We ran OFR2 on Mn substituting for Ni in ScNi4Ga (space group F-43m) (1 in 16) (remark: doubtful: it includes the strain energy of another functional's geometry) and found that its substitution energy is 0.4 eV.
When substitutional F on the O site in haydeeite (MgH$_{6}$Cu$_{3}$O$_{6}$Cl$_{2}$) (1 in 18) is calculated with r²SCAN+D4 (remark: doubtful: it includes the strain energy of another functional's geometry), the substitution energy is 0.0 eV.
When substitutional B on the Si site (next to 3 Ge and 1 Sn) in ordered Si$_{0.5}$Ge$_{0.25}$Sn$_{0.25}$ (space group R$\bar{3}$m) (1 in 16) is calculated with r²SCAN+rVV10, the substitution energy is 1.2 eV.
We ran DFT-LDA on substitutional Ta on the Cr site in L12 CrPt$_{3}$ (space group Pm$\bar{3}$m) (1 in 8) (remark: doubtful: it includes the strain energy of another functional's geometry) and found that its substitution energy is -2.2 eV.
We ran PET-OMAD-S (machine-learned potential) on substitutional Al on the Si site in B20 TcSi (1 in 16) and found that its substitution energy is 0.7 eV.
We ran revTPSS on substitutional Ru on the Bi site (site 2 of 2) in triclinic bismuth tantalate (1 in 4) (remark: doubtful: it includes the strain energy of another functional's geometry) and found that its substitution energy is 3.8 eV.
We ran HSE06 hybrid DFT on a substitutional Cr atom (site 1 of 2) in germanium-III (1 in 48) and found that its substitution energy is 1.9 eV.
We ran GGA-PBEsol on substitutional Cd on the Al site in Au$_{7}$Al$_{3}$ (space group P6$_{3}$mc) (1 in 12) and found that its substitution energy is 0.7 eV.